{"formula": "amorphous In-Zn mixed oxide with a molar In-to-Zn ratio of 1:1", "case": "O atom (bonded to 2 In and 2 Zn; 2.99 Å from the defect) at interstitial H (charge -1; as a hydroxyl; nearest metals Zn at 2.0 Å, In at 2.4 Å, In at 2.7 Å, In at 2.7 Å and In at 3.0 Å)", "xc": "r²SCAN", "remark": "such values missed their lab check; a learned potential made the glass; metals trap two of the electrons, and in HSE06 such forms are almost never as stable as charge +1", "quadrupole coupling C_Q of ¹⁷O [MHz]": -2.02, "field-gradient asymmetry η": 0.33}
{"formula": "amorphous In-Ga mixed oxide with a molar In-to-Ga ratio of 2:1", "case": "O atom (bonded to 2 In and 1 Ga at 1.83 to 2.15 Å), defect-free, melt-quenched sample 1", "xc": "r²SCAN", "remark": "such values missed their lab check; a learned potential made the glass", "quadrupole coupling C_Q of ¹⁷O [MHz]": 5.23, "field-gradient asymmetry η": 0.43}
{"formula": "amorphous In-Ga-Zn oxide (In:Ga:Zn = 5:1:3)", "case": "O atom (bonded to 1 In, 1 Ga and 2 Zn; 3.57 Å from the defect) at an O vacancy (charge 0; the missing O was bonded to 2 In and 2 Zn; nearest metals In at 1.4 Å, Zn at 1.8 Å, Zn at 2.6 Å, In at 2.6 Å and Zn at 3.1 Å)", "xc": "LAK on r²SCAN geometries", "remark": "such values missed their lab check; a learned potential made the glass; the sign means little, as η is near 1", "quadrupole coupling C_Q of ¹⁷O [MHz]": -1.22}
{"formula": "amorphous Ga-Zn oxide (Ga:Zn = 5:1)", "case": "O atom (bonded to 3 Ga; 2.54 Å from the defect) at interstitial H (charge +1; as a hydroxyl; nearest metals Ga at 2.3 Å, Ga at 2.4 Å, Ga at 2.5 Å, Ga at 2.5 Å and Ga at 3.1 Å)", "xc": "r²SCAN", "remark": "such values missed their lab check; a learned potential made the glass", "quadrupole coupling C_Q of ¹⁷O [MHz]": 5.65, "field-gradient asymmetry η": 0.60}
{"formula": "a-In–Ga–Zn–O with cation ratio In:Ga:Zn = 3:1:1", "case": "O atom (bonded to 2 In and 1 Ga; 3.83 Å from the defect) at interstitial H (charge +1; as a hydroxyl; nearest metals Ga at 2.6 Å, In at 2.6 Å, In at 2.6 Å, In at 3.0 Å and Zn at 3.2 Å)", "xc": "HSE06 on r²SCAN geometries", "remark": "such values missed their lab check; a learned potential made the glass", "quadrupole coupling C_Q of ¹⁷O [MHz]": -3.29}
{"formula": "a-InGaZnO4 obtained at a quenching rate of 3 K ps⁻¹", "case": "O atom (bonded to 2 In, 1 Ga and 1 Zn; 3.42 Å from the defect) at an O vacancy (charge 0; the missing O was bonded to 1 Ga and 2 Zn; nearest metals Ga at 1.4 Å, Zn at 1.8 Å, Zn at 1.9 Å, Ga at 2.9 Å and Ga at 3.0 Å)", "xc": "r²SCAN", "remark": "such values missed their lab check; a learned potential made the glass", "quadrupole coupling C_Q of ¹⁷O [MHz]": 1.60, "field-gradient asymmetry η": 0.54}
{"formula": "a-In–Ga–Zn–O with cation ratio In:Ga:Zn = 4:1:1", "case": "O atom (neighbours Zn at 1.93 Å (which has 4 O), In at 2.07 Å (5 O), In at 2.16 Å (5 O); 2.56 Å from the defect) at interstitial H (charge -1; as H on metal; nearest metals In at 1.9 Å, Zn at 2.0 Å, In at 2.0 Å, Ga at 3.2 Å and In at 3.5 Å)", "xc": "LAK on r²SCAN geometries", "remark": "such values missed their lab check; a learned potential made the glass; usually not the lowest form at this charge; the sign means little, as η is near 1", "quadrupole coupling C_Q of ¹⁷O [MHz]": 2.86, "field-gradient asymmetry η": 0.96}
{"formula": "amorphous In-Zn oxide (In:Zn = 1:3)", "case": "O atom (bonded to 4 Zn; 3.55 Å from the defect) at interstitial H (charge +1; as a hydroxyl; nearest metals Zn at 2.3 Å, Zn at 2.4 Å, Zn at 2.5 Å, Zn at 2.6 Å and Zn at 2.7 Å)", "xc": "HSE06 on r²SCAN geometries", "remark": "such values missed their lab check; a learned potential made the glass", "quadrupole coupling C_Q of ¹⁷O [MHz]": 2.23}
{"formula": "amorphous In-Ga mixed oxide with a molar In-to-Ga ratio of 1:2", "case": "O atom (bonded to 1 In and 2 Ga; 3.36 Å from the defect) at interstitial H (charge +1; as a hydroxyl; nearest metals Ga at 2.5 Å, Ga at 2.6 Å, In at 2.7 Å, Ga at 2.7 Å and In at 2.9 Å)", "xc": "r²SCAN", "remark": "such values missed their lab check; a learned potential made the glass; includes a lasting rearrangement of the glass", "quadrupole coupling C_Q of ¹⁷O [MHz]": 5.31, "field-gradient asymmetry η": 0.25}
{"formula": "a-In–Ga–Zn–O with cation ratio In:Ga:Zn = 1:3:2", "case": "O atom (bonded to 2 Ga and 2 Zn; 3.27 Å from the defect) at an O vacancy holding one H (charge -1; as H on metal; the missing O was bonded to 2 Ga and 1 Zn; nearest metals Zn at 1.2 Å, Ga at 1.8 Å, Ga at 2.2 Å, Zn at 3.1 Å and Zn at 3.6 Å)", "xc": "LAK on r²SCAN geometries", "remark": "such values missed their lab check; a learned potential made the glass; metals trap two of the electrons, and in HSE06 such forms are almost never as stable as charge +1; includes a lasting rearrangement of the glass", "quadrupole coupling C_Q of ¹⁷O [MHz]": 2.12}
{"formula": "amorphous In-Ga-Zn oxide (In:Ga:Zn = 1:3:6)", "case": "O atom (bonded to 1 In, 1 Ga and 1 Zn; 3.07 Å from the defect) at an O vacancy holding one H (charge -1; as H on metal; the missing O was bonded to 1 In, 1 Ga and 2 Zn; nearest metals Ga at 1.9 Å, Zn at 2.0 Å, Zn at 2.3 Å, In at 2.9 Å and Zn at 3.5 Å)", "xc": "LAK on r²SCAN geometries", "remark": "such values missed their lab check; a learned potential made the glass; it may ionize in a larger cell; metals trap two of the electrons, and in HSE06 such forms are almost never as stable as charge +1", "quadrupole coupling C_Q of ¹⁷O [MHz]": 4.27}
{"formula": "a-In–Ga–Zn–O with cation ratio In:Ga:Zn = 1:1:2", "case": "O atom (bonded to 4 Zn at 1.95 to 2.07 Å), defect-free, melt-quenched sample 6", "xc": "r²SCAN with semicore states", "remark": "such values missed their lab check; a learned potential made the glass", "quadrupole coupling C_Q of ¹⁷O [MHz]": -2.66}
{"formula": "amorphous In-Ga mixed oxide with a molar In-to-Ga ratio of 1:5", "case": "O atom (bonded to 3 Ga at 1.84 to 2.00 Å), defect-free, melt-quenched sample 2", "xc": "HSE06 on r²SCAN geometries", "remark": "such values missed their lab check; a learned potential made the glass; the sign means little, as η is near 1", "quadrupole coupling C_Q of ¹⁷O [MHz]": 3.86}
{"formula": "amorphous In-Ga-Zn oxide (In:Ga:Zn = 4:2:3)", "case": "O atom (bonded to 4 In; 3.08 Å from the defect) at interstitial H (charge +1; as a hydroxyl; nearest metals Zn at 2.3 Å, Zn at 2.6 Å, Zn at 2.7 Å, In at 2.8 Å and In at 2.8 Å)", "xc": "r²SCAN", "remark": "such values missed their lab check; a learned potential made the glass", "quadrupole coupling C_Q of ¹⁷O [MHz]": -2.09, "field-gradient asymmetry η": 0.07}
{"formula": "amorphous Ga-Zn mixed oxide with a molar Ga-to-Zn ratio of 1:5", "case": "O atom (bonded to 3 Zn; to 4 Zn without the defect; 3.31 Å from the defect) at interstitial H (charge -1; as a hydroxyl; nearest metals Zn at 2.4 Å, Zn at 2.4 Å, Zn at 2.6 Å, Zn at 2.6 Å and Zn at 2.7 Å)", "xc": "HSE06 on r²SCAN geometries", "remark": "such values missed their lab check; a learned potential made the glass; metals trap two of the electrons, and in HSE06 such forms are almost never as stable as charge +1; includes a lasting rearrangement of the glass", "quadrupole coupling C_Q of ¹⁷O [MHz]": 4.50}
{"formula": "amorphous Ga-Zn oxide (Ga:Zn = 2:1)", "case": "O atom (bonded to 2 Ga and 1 Zn; 3.98 Å from the defect) at interstitial H (charge +1; as a hydroxyl; nearest metals Zn at 2.3 Å, Ga at 2.4 Å, Zn at 2.6 Å, Zn at 2.8 Å and Ga at 3.1 Å)", "xc": "r²SCAN", "remark": "such values missed their lab check; a learned potential made the glass", "quadrupole coupling C_Q of ¹⁷O [MHz]": 5.53, "field-gradient asymmetry η": 0.48}
{"formula": "a-In–Ga–Zn–O with cation ratio In:Ga:Zn = 10:1:1", "case": "O atom (bonded to 2 In, 1 Ga and 1 Zn; 2.43 Å from the defect) at interstitial H (charge -1; as H on metal; nearest metals In at 1.9 Å, In at 1.9 Å, In at 2.4 Å, Zn at 2.7 Å and In at 3.0 Å)", "xc": "r²SCAN", "remark": "such values missed their lab check; a learned potential made the glass; usually not the lowest form at this charge", "quadrupole coupling C_Q of ¹⁷O [MHz]": 2.39, "field-gradient asymmetry η": 0.74}
{"formula": "a-In–Ga–Zn–O with cation ratio In:Ga:Zn = 3:1:2", "case": "O atom (bonded to 1 In, 1 Ga and 2 Zn; 2.70 Å from the defect) at interstitial H (charge -1; as H on metal; nearest metals Zn at 1.7 Å, In at 1.9 Å, In at 2.8 Å, Zn at 3.0 Å and Zn at 3.2 Å)", "xc": "r²SCAN", "remark": "such values missed their lab check; a learned potential made the glass; usually not the lowest form at this charge; includes a lasting rearrangement of the glass", "quadrupole coupling C_Q of ¹⁷O [MHz]": -2.22, "field-gradient asymmetry η": 0.81}
{"formula": "non-crystalline In2O3", "case": "O atom (bonded to 4 In at 2.15 to 2.34 Å), defect-free, melt-quenched sample 3", "xc": "LAK on r²SCAN geometries", "remark": "such values missed their lab check; a learned potential made the glass", "quadrupole coupling C_Q of ¹⁷O [MHz]": 1.69}
{"formula": "a-In–Ga–Zn–O with cation ratio In:Ga:Zn = 3:2:1", "case": "O atom (neighbours Ga at 1.92 Å (which has 4 O), In at 2.16 Å (5 O), In at 2.17 Å (6 O), In at 2.31 Å (5 O); 1.73 Å from the defect) at an O vacancy holding one H (charge -1; as H on metal; the missing O was bonded to 2 In and 2 Ga; nearest metals In at 2.0 Å, In at 2.3 Å, Ga at 2.3 Å, Ga at 2.3 Å and In at 2.9 Å)", "xc": "LAK on r²SCAN geometries", "remark": "such values missed their lab check; a learned potential made the glass; it may ionize in a larger cell; metals trap two of the electrons, and in HSE06 such forms are almost never as stable as charge +1", "quadrupole coupling C_Q of ¹⁷O [MHz]": 2.50, "field-gradient asymmetry η": 0.48}
{"formula": "a-In–Ga–Zn–O with cation ratio In:Ga:Zn = 1:4:1", "case": "O atom (neighbours Ga at 1.82 Å (which has 5 O), Ga at 2.05 Å (4 O), In at 2.21 Å (4 O); 2.05 Å from the defect) at an O vacancy holding one H (charge -1; as H on metal; the missing O was bonded to 3 Ga; nearest metals Ga at 1.8 Å, Ga at 2.0 Å, Ga at 2.3 Å, In at 2.8 Å and Ga at 2.9 Å)", "xc": "HSE06 on r²SCAN geometries", "remark": "such values missed their lab check; a learned potential made the glass; metals trap two of the electrons, and in HSE06 such forms are almost never as stable as charge +1; includes a lasting rearrangement of the glass; the sign means little, as η is near 1", "quadrupole coupling C_Q of ¹⁷O [MHz]": -2.91, "field-gradient asymmetry η": 0.93}
{"formula": "amorphous Ga-Zn mixed oxide with a molar Ga-to-Zn ratio of 1:1", "case": "O atom (bonded to 3 Ga at 1.85 to 1.89 Å) (the higher in coupling of 2 such), defect-free, melt-quenched sample 1", "xc": "HSE06 on r²SCAN geometries", "remark": "such values missed their lab check; a learned potential made the glass", "quadrupole coupling C_Q of ¹⁷O [MHz]": 6.14}
{"formula": "a-In–Ga–Zn–O with cation ratio In:Ga:Zn = 2:1:3", "case": "O atom (bonded to 1 Ga and 2 Zn at 1.89 to 2.02 Å), defect-free, melt-quenched sample 1", "xc": "r²SCAN with semicore states", "remark": "such values missed their lab check; a learned potential made the glass; the sign means little, as η is near 1", "quadrupole coupling C_Q of ¹⁷O [MHz]": -2.00}
{"formula": "amorphous In-Ga oxide (In:Ga = 3:1)", "case": "O atom (bonded to 3 In; 2.57 Å from the defect) at interstitial H (charge -1; as a hydroxyl; nearest metals In at 2.6 Å, In at 2.8 Å, In at 2.8 Å, In at 2.9 Å and Ga at 3.0 Å)", "xc": "r²SCAN", "remark": "such values missed their lab check; a learned potential made the glass; the structure isn't a minimum in HSE06; it may ionize in a larger cell; metals trap two of the electrons, and in HSE06 such forms are almost never as stable as charge +1; includes a lasting rearrangement of the glass", "quadrupole coupling C_Q of ¹⁷O [MHz]": 5.32, "field-gradient asymmetry η": 0.45}